{"compound": "Fr2RhF5", "space_group": "No. 123", "system": "(001) biaxial strain, ε∥ = -3%, ε⊥ = 0", "method": "DFT (PBEsol)", "minimum optical phonon frequency ω_min at the Γ point (imaginary modes negative) [cm^-1]": -83.73}
{"compound": "TeS2", "space_group": "No. 5", "system": "+2.25% [001]/[010] shear strain", "method": "PET-MAD-S 1.6+D3(BJ) (machine-learned potential)", "remark": "doubtful: it relaxed to a cell whose proportions differ from the given one's by over 8%", "minimum optical phonon frequency ω_min at the Γ point (imaginary modes negative) [cm^-1]": 132.8}